DFT results

formula, space group, case, functional, remark, result, experimental value
"one Ru adatom at the A step of Cu(111), the step with a square microfacet", -, -, transition-state theory on PBEsol with r2SCAN+rVV10's prefactor, "the same calculation in r2SCAN+rVV10 missed its lab check on barriers; the adatom is metastable, as it's lower once it enters or rearranges the surface", hop-over (roll-over) step-descent rate per path at 25 °C 7.3e-06 s⁻¹; hop-over (roll-over) step-descent rate per path at 100 °C 0.024 s⁻¹; hop-over (roll-over) step-descent rate per path at 250 °C 240 s⁻¹; hop-over (roll-over) step-descent rate per path at 400 °C 41000 s⁻¹, -
gas-phase dissociation i-C4H10 → iPr + CH3, -, parent molecule: isobutane, r2SCAN-D4//ωB97X-D3(BJ), not checked against measurements, BDE(0 K) 3.28 eV, -
amorphous In-Zn-O with In:Zn = 1:5, -, "O atom (bonded to 2 In and 2 Zn; 3.01 Å from the defect) at an O vacancy holding two H (charge 0; as two H on metals; the missing O was bonded to 3 In; nearest metals In at 2.0 Å, In at 2.3 Å, In at 2.8 Å, Zn at 3.5 Å and Zn at 3.6 Å)", HSE06 on r2SCAN geometries, such values missed their lab check; a learned potential made the glass, ¹⁷O quadrupolar coupling constant C_Q -0.99 MHz, -
"hydroxylated α-cristobalite SiO2(101) (single silanols, 4.9 OH/nm²)", -, "band of the O-H stretch of hydrogen-bonded OH bonded to Si (the higher in wavenumber of 2 such; one mode per cell) at the reacting site after the step O-H* + HfCp(NMe2)3 → O-Hf(C5H5)(NMe2)2* + HNMe2, lateral cell size 1.6 nm²", r2SCAN+rVV10, not checked against measurements; the product may have lower forms, infrared band strength per cell for out-of-plane polarisation 17 km/mol, -
TiN(111) fully covered by F atoms sitting where the next N layer would be, -, "reaction F* + aniline → NHPh* + HF, lateral cell area: 0.93 nm²", optB88-vdW//r2SCAN+rVV10, not checked against measurements, "ΔE, separated reactants → adsorbed products 0.88 eV; ΔE_rxn (separated reactants → separated products) 1.13 eV; ΔE_des (gaseous product) 0.25 eV", -
gas-phase reaction LaCl2I → LaCl2 + I, -, -, a collision-limit estimate on r2SCAN-D4//PBE0-D3(BJ), not checked against measurements, upper limit of log10 k∞ (k∞ in s⁻¹) at 200 °C -25.3; upper limit of log10 k∞ (k∞ in s⁻¹) at 300 °C -18.0; upper limit of log10 k∞ (k∞ in s⁻¹) at 400 °C -13.0, -
H-covered Si(110) with one adatom bound to each topmost Si, -, "etch step (*Si)(*SiH)2SiF + HF(g) + H2O(g) → (*SiH)2SiF2 + *SiH + H2O(g) (HF breaking the Si-Si back bond, with H2O as the proton's relay), periodic slab with a lateral area of 1.25 nm²", HSE06-D3(BJ)//r2SCAN+rVV10, not checked against measurements, E(slab with both reactants co-adsorbed) − E(slab) − ΣE(isolated molecules) -0.77 eV; ΔE (separated reactants → separated products) -0.78 eV; relative energy of the adsorbed product state (separated reactants = 0) -1.00 eV; E_des of the gaseous product 0.21 eV, -
NiSi2, "Fm-3m, cubic", "(311) surface, outer planes as cut: Si/Si/Ni/Si at depths of 0.0/0.8/1.2/1.6 Å", optB88-vdW//rev-vdW-DF2, not checked against measurements, vacuum work function 4.90 eV, NiSi2 (Fm-3m): work function 5.03 eV
the gas-phase dissociation Mo(SiH3)F5⁻ → MoF5 + SiH3⁻, -, -, ωB97M-V//ωB97X-D3(BJ), not checked against measurements, energy of dissociation at 0 K 3.17 eV, -
wurtzite AlN, "P63mc, hexagonal", "Y atom occupying an Al lattice site, isotropic average, with 1e20 neutral defects per cm³", r2SCAN + T-matrix and Boltzmann transport, this method missed its lab check, κph at room temperature for a 20 nm phonon-boundary scattering length 29.0 W/m·K; κph at room temperature for a 100 nm phonon-boundary scattering length 58.8 W/m·K; κph at room temperature for a 1000 nm phonon-boundary scattering length 89.0 W/m·K, -
Ga2O3, "C2/m, monoclinic", "β-gallia structure, lattice parameters b < c < a, monoclinic angle 104°, compressed in the [010] direction with transverse and shear stresses relaxed", DFT-r2SCAN, -, initial modulus of elasticity 279 GPa, -
C, "Fd-3m, cubic", "Y substitutional, -1 charge state, excluding phonon scattering by free carriers", PBEsol (partly with r2SCAN force constants) + T-matrix and Boltzmann transport, "the same calculation in r2SCAN missed its lab check on dopants that give free carriers; rough, as it's largely extrapolated to long waves; from a small supercell, whose images affect the defect strongly", κ_lat(300 K) at a defect concentration of 1×10²¹ cm⁻³ 73.9 W/m·K, -
Si36N22C28H54 model of a-SiCN:H at 39 at% H, -, "one CO2 molecule, transition state at a single cell's bottleneck: centre to nearest atom of the empty glass 1.9 Å, shortest guest–glass separation C···H 2.02 Å", r2SCAN+rVV10, "the glass is a bond-switching model; for the intact gas, which may also react with the glass", q_Bader(molecule) -0.07 e; max. bond length (molecule) 1.171 angstrom; maximum atomic displacement of the glass 1.38 angstrom; glass deformation energy E_def 0.20 eV, -
a-Si3N4 with an areal density of 4.3 per nm² for NH2 and 4.3 per nm² for NH, -, "reaction HexSH → C6H13S* + H* (by S-H scission, opening one of the surface's Si-N bonds; HexSH = hexanethiol), lateral cell area: 1.16 nm²", ωB97M-V//r2SCAN+rVV10, not checked against measurements; its edge-sharing tetrahedra may be unusually reactive; one patch of a glass that a learned potential made; the slab has a lower form, "ΔE, separated reactants → adsorbed products -0.91 eV", -
clean Mo(110) surface, -, "tetrakis(dimethylamido)molybdenum adsorbed on a full inhibitor layer of bis(dimethylamino)dimethylsilane (bound by SiMe2(NMe2)2 → SiC6H17N2* + ½ H2; 2.0 per nm²), less one molecule per cell,, 10 Pa gas pressure, 1.54 nm² cell", transition-state theory on r2SCAN+rVV10, "not checked against measurements; the inhibitors move aside, over an unknown barrier; with estimated vibrations", "log₁₀ of the equilibrium fractional surface coverage of the undissociated molecule at 250 °C, reactions excluded -1.6", -
"SiO(ads) on Si-terminated WSi2(112), tetragonal phase", -, -, detailed balance with unit sticking on rev-vdW-DF2, this method missed its lab check on binding energies, "desorption rate constant at 200 °C, log10(k/s⁻¹) -9.0; desorption rate constant at 300 °C, log10(k/s⁻¹) -4.6; desorption rate constant at 400 °C, log10(k/s⁻¹) -1.5", -
the reaction Al(hfac)(CH3)* → Al(CH3)* + hfac* on Al-terminated θ-CuAl2(001), -, hfac: hexafluoroacetylacetonate, optB88-vdW//rev-vdW-DF2, "the same calculation in rev-vdW-DF2 missed its lab check; the saddle has no imaginary mode on a rigid slab; the barrier may be too low, as DFT didn't follow the whole path", forward activation barrier from the adsorbed reactant 1.62 eV, -
a-SiO2/a-InGaZnO4 stack, -, In atom (bonded to 4 O at 1.96 to 2.17 Å; 6.0 Å from the defect's centre; 0.3 Å into the amorphous SiO2 from the interface) at an O vacancy with added N (charge +3; spin moment 2 μB; 0.2 Å into the amorphous InGaZnO4 from the interface) in a stack, DFT-HSE06, one small model of the interface; includes a wider rearrangement of the stack; atoms move off their sites, ground-state IAO charge of In 1.35 e, -
hydroxylated bixbyite Y2O3(111) with 3.1 bridging OH/nm², -, "reaction O-H* + SiMe3(NMe2) → O-SiMe3* + HNMe2 (first ligand exchange), 1.94 nm² slab cell", rev-vdW-DF2//r2SCAN+rVV10, r2SCAN+rVV10 missed its lab check on barriers, "barrier height referenced to the adsorbed state 1.09 eV; saddle-point energy relative to the separated reactants 0.37 eV; reverse barrier from the adsorbed products 2.23 eV; overall barrier height, largest energy difference between any state and a later, higher one, counting desorption 1.09 eV", -
filled skutterudite Fe4LaP12, -, geometry optimized at the r²SCAN level, LAK, -, Fermi velocity averaged over the Fermi surface 2.04 ×10⁵ m/s, -
HfO2 in the tetragonal P42/nmc phase, -, "coherent with the (011) plane of the polar phase at -1% biaxial strain, in its own most stable orientation", r2SCAN+rVV10, "not checked against measurements; the tetragonal cell is distorted, and is tetragonal only on average", smallest pseudocubic lattice constant 5.094 angstrom; length of the middle pseudocubic axis 5.094 angstrom; largest pseudocubic lattice parameter 5.179 angstrom, -
amorphous Ga-Zn-O with Ga:Zn = 2:1, -, "Ga atom (bonded to 4 O; 3.49 Å from the defect) at interstitial H (charge -1; as H on metal; nearest metals Zn at 1.7 Å, Zn at 1.8 Å, Zn at 1.9 Å, Ga at 3.1 Å and Ga at 3.5 Å)", DFT-r2SCAN, "not checked against measurements; a learned potential made the glass; usually not the lowest form at this charge; includes a lasting rearrangement of the glass; without the cell's charged background, about 0.2 eV higher per unit of positive charge; with the core hole its sign may differ", initial-state chemical shift of the Ga 1s binding energy from its mean in the defect-free film -0.27 eV; initial-state Ga 1s core-level binding energy shift relative to the same atom in the defect-free structure 0.04 eV, -
surface reaction PtF5* → PtF4* + F* on the Si-terminated PtSi(011) surface (axes b < a < c), -, -, RPBE//rev-vdW-DF2, "the path may rise further; only an estimate, as no saddle converged; further bonds break past the saddle", forward activation barrier from the adsorbed reactant 0.02 eV, -
rock salt Zn0.67Mg0.33O with Na on 4.17% of the cation sites and compensating vacancies on 2.08% of the O sites, -, "stress-free, one quasi-random Zn30Mg16Na2O47 cell", r2SCAN+rVV10, -, average volume per cation 19.11 Å3, -
pseudomorphic Nb film on the bare ZrN(100) surface, -, -, r2SCAN+rVV10, -, "film strain from lattice mismatch, own BCC (100) reference (+ = tensile, − = compressive) -1.7 %", -
BiNb3, "Pm-3n, cubic", geometry optimized at the r²SCAN level, DFT-HSE06, -, "ρ₀ × λ, isotropic constant electron mean free path 39.3 ×10⁻¹⁶ Ω m²", -
Si-rich a-SiN:H with 13 at.% H (Si52N56H16 model), -, "reaction Si-N + HF → Si-F + H-N of one molecule with one Si-N bond, single representative site, d(Si–N) = 1.71 Å, attacked Si coordination: 1 H + 3 N, leaving N coordination: 3 Si, ∠Si–N–Si = 115° and 118° to the breaking bond", PBE0-D3(BJ) on r2SCAN+rVV10 geometries, "barely checked against measurements; the glass is a bond-switching model; probably about 0.2 eV too low, to judge by coupled cluster on molecules; the attacked bond doesn't fully break", reaction barrier measured from the free molecule and the empty glass 1.09 eV; ETS − E(lowest state of the molecule beside the bond) 1.08 eV, -
gaseous Ru(CO)3, -, name: tricarbonylruthenium, ωB97X-D3(BJ), -, Hirshfeld charge q(Ru) 0.23 e; min. signed Hirshfeld charge on one CO ligand -0.08 e; most positive Hirshfeld fragment charge of any coordinated CO -0.07 e, -
SiO2 on the polar planes of SiC (4H polytype), -, C atom (bonded to 1 C at 1.30 Å and 2 Si at 1.83 Å; bonded to the added C; 6.1 Å into the 4H-SiC from the interface at the C face (000-1) of 4H-SiC) at interstitial C (charge +1; spin moment 1 μB; 5.3 Å into the 4H-SiC from the interface at the C face (000-1) of 4H-SiC) in a stack, HSE06 ΔSCF, "atoms' shifts narrowly missed their lab check; one small model of the interface; the mean of any spin-split line; includes a move of the unpaired electrons, which photoemission may not show", C 1s core-level shift relative to the same atom in the defect-free structure 1.15 eV, -
"Pca2₁ Hf0.5Zr0.5O2 with 18.8% Eu on cation sites, compensated by vacancies on 4.69% of O sites", -, "no applied stress, one SQS realization with cell contents Hf13Zr13Eu6O61", DFT-PBEsol, the polar phase is strongly distorted; a more distorted form of the stress-free polar phase is lower, "average clamped static dielectric constant 27.0; static dielectric constant for E ∥ a (long axis), clamped cell 22.5; static dielectric constant along b at fixed strain 26.2; εc at fixed strain (static, polar axis) 32.3", -
isolated Mn⁰–In⁰ atom pair, -, "lowest potential curve found, separated-atom asymptote set to zero", scalar-relativistic MP2, not checked against measurements, energy relative to the separated atoms at R = 0.7 Å 596.4 eV; energy relative to the separated atoms at R = 0.8 Å 359.6 eV; energy relative to the separated atoms at R = 0.9 Å 229.6 eV; energy relative to the separated atoms at R = 1 Å 151.1 eV; energy relative to the separated atoms at R = 1.1 Å 99.37 eV; energy relative to the separated atoms at R = 1.2 Å 64.18 eV, -
amorphous SiBCN with 8% H (modelled as Si28B24N54C8H10), -, "one Ar atom, at one cell's lowest site, centred 3.04 Å from the nearest atom of the undisturbed glass, closest contact Ar to H 3.03 Å", r2SCAN on r2SCAN+rVV10 geometries, not checked against measurements; the glass is a bond-switching model, "solution energy (relative to the free gas, negative if bound) -0.08 eV", -